DFT results

When alpha-quartz SiO2 (space group P3221) is calculated with SevenNet-l3i5 (machine-learned potential), the relative total energy (C2/c phase taken as zero) is 5.31 meV per atom.